Simulation summary

Crystal, Space group, Theory, Reflectance (450 nm) [%], Reflectance (550 nm) [%], Reflectance (633 nm) [%], Reflectance (650 nm) [%]
Mg2Zn2In, Cmmm, r2SCAN meta-GGA, 82, 80, 77, 77
YSc2Ir9, R-3m, r2SCAN meta-GGA, 62, 65, 64, 65
MgZnAl6, Amm2, r2SCAN meta-GGA, 88, 86, 83, 83
CuAuIn2Se4, I-42m, r2SCAN+rVV10, 28, 26, 27, 28
Ca2Ni4GaAs3, P-4m2, r2SCAN meta-GGA, 35, 51, 52, 53
MgCuSn2P4, I-4, r2SCAN meta-GGA, 32, 34, 28, 26
In12GaSn3, P4/mmm, r2SCAN meta-GGA, 88, 89, 88, 87
LaCuSi, P-6m2, r2SCAN meta-GGA, 43, 42, 44, 44
MnCo2AuN, P4/mmm, r2SCAN meta-GGA, 50, 49, 50, 51
Pt3Au5, Cmmm, r2SCAN meta-GGA, 55, 59, 63, 64
Ca2PdGe2, C2/m, r2SCAN meta-GGA, 45, 42, 39, 39
ScHf2Co3, P4/mmm, r2SCAN meta-GGA, 50, 44, 41, 41
YSc2Au, Immm, r2SCAN meta-GGA, 48, 55, 50, 50
NbAl10, Fd-3m, r2SCAN meta-GGA, 65, 65, 65, 66
K2PaTe3O12, R-3m, r2SCAN meta-GGA, 12, 9, 8, 7
Cu8Ge2Si, Immm, r2SCAN meta-GGA, 46, 45, 54, 61
MgPd2, C2/m, r2SCAN meta-GGA, 56, 60, 63, 62
TaNb6Pd, Pm-3, r2SCAN meta-GGA, 60, 66, 68, 68
CaNi2Sb2, C2/m, r2SCAN meta-GGA, 34, 42, 52, 53
CaLaAl, P63/mmc, r2SCAN meta-GGA, 55, 57, 56, 56
Sc3CuAl3Sn2, P-62m, r2SCAN meta-GGA, 48, 51, 56, 57
Zr2Rh5As, Pbam, r2SCAN meta-GGA, 53, 55, 55, 55
WCrSi2, P4mm, r2SCAN meta-GGA, 48, 55, 55, 55
LaPt2Ga3, Cmcm, r2SCAN meta-GGA, 47, 54, 56, 57
ThTcAl, Pnma, r2SCAN meta-GGA, 58, 55, 54, 54
TlMnTeO6, P312, r2SCAN meta-GGA, 23, 15, 23, 23
Ta2PdPt9, P4/mmm, r2SCAN meta-GGA, 59, 63, 62, 61
Y4RuRh, C2/c, r2SCAN meta-GGA, 51, 48, 47, 47
Y2Si3, Imm2, r2SCAN meta-GGA, 46, 48, 50, 50
CaMgRh4, F-43m, r2SCAN meta-GGA, 63, 70, 74, 76
Hf5Si4, P63/mcm, r2SCAN meta-GGA, 48, 51, 52, 53
ZrTaNi2, Amm2, r2SCAN meta-GGA, 52, 52, 53, 53